Compound	Symmetry	Case	Theory	Remark	Result
AuAl₂	Fm3̄m	Y substitutional on Al, chemical potentials bounded by the elemental phases or spontaneous vacancy formation, competing compounds not considered	RPBE on r2SCAN geometries	not checked against measurements; may not be converged with the cell's size	solution energy (Au-rich, Y from bulk Y) -0.21 eV; solution energy (Al-rich, Y from bulk Y) 0.42 eV
rutile GeO2	P42/mnm	Au on Ge's site, charge -1, spin 1, about D2h symmetry, nucleus: O with 2 Ge at 1.82 to 1.84 Å and 1 Au at 2.08 Å, 2.08 Å from the atom with the most spin, mean of 4 alike	r2SCAN on HSE06 geometries	in a test radical the isotropic part was over 25% off the all-electron value	isotropic ¹⁷O hyperfine coupling a -51.3 MHz; axial ¹⁷O hyperfine coupling b (A∥ = a + 2b) -13.5 MHz